| formula | system | method | remark | result |
|---|---|---|---|---|
| amorphous In-Ga-Zn-O (In:Ga:Zn = 3:2:1) | O atom (neighbours Ga at 1.86 Å (which has 4 O), In at 2.14 Å (5 O), In at 2.17 Å (5 O); 2.06 Å from the defect) at an O vacancy (charge +2; the missing O was bonded to 3 In; nearest metals In at 2.0 Å, In at 2.3 Å, In at 2.4 Å, Ga at 3.1 Å and Ga at 3.4 Å), 1 eV broadening, energy scale calibrated to ZnO's measured peak | LAK with a full core hole on r2SCAN geometries | not checked against measurements; a learned potential made the glass | peak cross-section of the O K-edge absorption (1st of 3 peaks) 0.97 Mb; peak cross-section of the O K-edge absorption (2nd of 3 peaks) 0.61 Mb; peak cross-section of the O K-edge absorption (3rd of 3 peaks) 0.41 Mb |
| amorphous indium gallium oxide with an atomic In:Ga ratio of 1:5 | O atom (of a hydroxyl; neighbours Ga at 1.86 Å (which has 4 O), Ga at 1.96 Å (5 O); H at 0.982 Å; 0.98 Å from the defect) at interstitial H (charge +1; as a hydroxyl; nearest metals Ga at 2.3 Å, Ga at 2.4 Å, Ga at 2.5 Å, Ga at 2.8 Å and Ga at 3.4 Å), 1 eV broadening, energy scale calibrated to ZnO's measured peak | r2SCAN with a full core hole | not checked against measurements; a learned potential made the glass; includes a lasting rearrangement of the glass | peak cross-section of the O K-edge absorption (1st of 2 peaks) 0.82 Mb; peak cross-section of the O K-edge absorption (2nd of 2 peaks) 1.37 Mb |
| amorphous phase of InGaZnO4 (270 K/ps quench) | O atom (of a hydroxyl; neighbours Ga at 2.06 Å (which has 5 O), Zn at 2.14 Å (5 O), In at 2.17 Å (6 O); H at 0.964 Å; 0.96 Å from the defect) at interstitial H (charge +1; as a hydroxyl; nearest metals Ga at 2.3 Å, In at 2.5 Å, Ga at 2.5 Å, Zn at 2.6 Å and Ga at 2.7 Å), 1 eV broadening, energy scale calibrated to ZnO's measured peak | r2SCAN with half a core hole | not checked against measurements; a learned potential made the glass | peak cross-section of the O K-edge absorption (1st of 3 peaks) 1.39 Mb; peak cross-section of the O K-edge absorption (2nd of 3 peaks) 0.95 Mb; peak cross-section of the O K-edge absorption (3rd of 3 peaks) 0.74 Mb |